{"compound": "CeRuAsO(100) slab", "space_group": "No. 129", "system": "6.1 Å film", "method": "PBEsol", "calculated band gap [eV]": 0.00}
{"compound": "SrCaNF(112̄0) slab", "space_group": "No. 160", "system": "5.4 Å film", "method": "HSE06", "calculated band gap [eV]": 1.00}
{"compound": "PdPbF₆", "space_group": "No. 166", "method": "evGW0@r2SCAN", "calculated band gap [eV]": 5.09}
{"compound": "HfZr₇C₄N", "space_group": "No. 160", "method": "HISS", "calculated band gap [eV]": 0.00}
{"compound": "InGa2PSb2", "space_group": "Cm", "system": "(010) surface, 4.2 Å film", "method": "LDA", "calculated band gap [eV]": 1.22}
{"compound": "Sc₄Pt₂CuZn(112̄0) slab", "space_group": "No. 166", "system": "11.5 Å film", "method": "HISS", "calculated band gap [eV]": 0.00}
{"compound": "MgSnPAs(010) slab", "space_group": "No. 9", "system": "12.7 Å film", "method": "HSE06", "calculated band gap [eV]": 1.70}
{"compound": "IrCu₇", "space_group": "No. 47", "method": "r2SCAN", "calculated band gap [eV]": 0.00}
{"compound": "La₂Au₂Ga(100) slab", "space_group": "No. 127", "system": "7.9 Å film", "method": "HSE06", "calculated band gap [eV]": 0.00}
{"compound": "Ba₄Ag₂N(010) slab", "space_group": "No. 11", "system": "11.5 Å film", "method": "PBEsol", "calculated band gap [eV]": 0.00}
{"compound": "MgPd5Al4", "space_group": "P4/mmm", "system": "(110) surface, 6.4 Å film", "method": "HSEsol", "calculated band gap [eV]": 0.00}
{"compound": "ordered PtS₀.₂₅SeTe₀.₇₅", "space_group": "No. 6", "system": "ultrathin sheet, 1 layer", "method": "HSE06+D3(BJ)", "calculated band gap [eV]": 0.81}
{"compound": "ordered In₀.₆Ga₀.₂Al₀.₂Sb(100) slab", "space_group": "No. 44", "system": "6.8 Å film", "method": "HSE06", "calculated band gap [eV]": 0.54}
{"compound": "Pb₃SeTe₂(100) slab", "space_group": "No. 129", "system": "11.3 Å film", "method": "HSE06", "calculated band gap [eV]": 1.00}
{"compound": "Yb₂Ni₄SnPb", "space_group": "No. 123", "method": "HSE06", "calculated band gap [eV]": 0.00}
{"compound": "CsAgO", "space_group": "No. 139", "method": "LDA", "calculated band gap [eV]": 1.42}